Calculated properties

At the r2SCAN level, orthorhombic HfRuSi in Pnma shows a ρ_calc of 10.84 g/cm³, an average nearest-neighbor distance ⟨dNN⟩ of 2.550 angstrom, a lattice parameter along the a axis of 6.396 angstrom, a unit cell dimension b of 4.060 angstrom, a lattice constant c of 7.260 angstrom and a mean Ru-site bond distance (CN = 12) of 2.794 angstrom. According to r2SCAN, trigonal WNb2AlC2 in P3m1 has a ρ_calc of 8.901 g/cm³, an average nearest-neighbor distance ⟨dNN⟩ of 2.281 angstrom, a lattice parameter along the a axis of 3.083 angstrom, a lattice constant c of 19.07 angstrom and an average distance from the W site to the atoms in its nearest-neighbour shell of 2.161 angstrom. According to PBEsol, tetragonal AgCu2SbTe4 in I-42m has a ρ_calc of 6.280 g/cm³, an average nearest-neighbor distance ⟨dNN⟩ of 2.596 angstrom, a lattice parameter along the a axis of 6.142 angstrom, a lattice constant c of 12.15 angstrom and a mean Te-site bond distance (CN = 4) of 2.657 angstrom. According to r2SCAN, In3Ga2AsP4 in R3m has a ρ_calc of 4.713 g/cm³, an average nearest-neighbor distance ⟨dNN⟩ of 2.464 angstrom, a lattice parameter along the a axis of 4.074 angstrom, a lattice constant c of 50.20 angstrom and a mean P-site bond distance (CN = 4) of 2.494 angstrom. At the HSE06 level, triclinic Ag4Zn2SnGeS8 in P1 shows a ρ_calc of 4.637 g/cm³, an average nearest-neighbor distance ⟨dNN⟩ of 2.366 angstrom, a lattice parameter along the a axis of 6.562 angstrom, a unit cell dimension b of 6.787 angstrom, a lattice constant c of 8.121 angstrom and a mean bond length at the Sn site for 4-fold coordination of 2.402 angstrom. According to PBEsol, cubic Gd3AlC in Pm-3m ((001) in-plane biaxial strain of -1.2%) has a ρ_calc of 7.467 g/cm³, an average nearest-neighbor distance ⟨dNN⟩ of 2.615 angstrom, a shortest Gd–neighbor distance in the first coordination shell of 2.407 angstrom, a longest Gd–X distance (X = first-shell neighbor) of 2.450 angstrom and a perpendicular strain ε⊥ along the (001) normal of 0.577 %. According to r2SCAN, rhombohedral InB4N4P in R3m has a ρ_calc of 4.667 g/cm³, an average nearest-neighbor distance ⟨dNN⟩ of 1.666 angstrom, a lattice parameter along the a axis of 2.701 angstrom, a lattice constant c of 41.39 angstrom and a mean In-site bond distance (CN = 4) of 2.605 angstrom. At the r2SCAN level, KYSe2 in C2/m shows a ρ_calc of 4.026 g/cm³, an average nearest-neighbor distance ⟨dNN⟩ of 3.003 angstrom and a mean bond length at the Se site for 3-fold coordination of 2.889 angstrom.